| Crystal | Space group | Method | Remark | net magnetic moment μ [μB per atom] | observed |
|---|---|---|---|---|---|
| Tl₃InSn₃O₁₂ | P-1 | r2SCAN meta-GGA | - | 0.00 | - |
| KBa₆Sr₈Gd(O₂)₁₆ | P1 | r2SCAN meta-GGA | the magnetic order is undecided | 0.15 | - |
| Sc2PdSb2 | R3m | r2SCAN+rVV10 | - | 0.00 | - |
| YSi₃ | Cmcm | r2SCAN+rVV10 | - | 0.00 | - |
| ScNi₃ | R-3m | r2SCAN meta-GGA | - | 0.17 | - |
| strontium metatantalate | Aea2 | HSE06 hybrid DFT | - | 0.00 | - |
| Ti₈Fe₈Co₁₅ | F-43m | r2SCAN meta-GGA | - | 1.36 | - |
| Cu6PtO8 | P2/m | HSE06 hybrid DFT | the magnetic order is undecided | 0.10 | - |
| ordered CaGe₀.₂₅Si₀.₇₅ | Pmm2 | r2SCAN meta-GGA | - | 0.00 | - |
| PrSm₂TaO₇ | Cmcm | PBE0 | 4f moments left out | 0.00 | - |
| wurtzite MgSe | P63mc | r2SCAN+rVV10 | - | 0.00 | - |
| Mg7Cd3O10 | P4/mmm | r2SCAN meta-GGA | - | 0.00 | - |
| Pr₄Ru₃Rh₁₂Hg₉B₈ | P-62m | r2SCAN meta-GGA | 4f moments left out | 0.00 | - |
| CoHf(BO3)2 | R-3 | r2SCAN+U | - | 0.00 | - |
| Heusler Rh₂MnPb | - | r2SCAN meta-GGA | - | 1.26 | saturation moment per atom 1.03 μB (L2_1) |
| AgMg2InO4 | P-3m1 | r2SCAN meta-GGA | - | 0.00 | - |
| AgZn₈Sb₁₆F₆₃ | Cm | rev-vdW-DF2 | - | 0.00 | - |
| ScPd₄In₃ | Im-3m | r2SCAN meta-GGA | - | 0.00 | - |
| SrPbTe₂ | I4₁/amd | r2SCAN+rVV10 | - | 0.00 | - |
| Ba₇Hf₄O₁₅ | I4/mmm | r2SCAN+rVV10 | - | 0.00 | - |
| Ta₃Ru₈Sn₅ | Cmmm | r2SCAN meta-GGA | - | 0.00 | - |
| hafnium(IV) telluride | Fd-3m | r2SCAN+rVV10 | - | 0.00 | - |
| Co3AsO8 | C2/m | r2SCAN+U | - | 0.00 | - |
| CdMnSn2O7 | Cmcm | r2SCAN meta-GGA | - | 0.00 | - |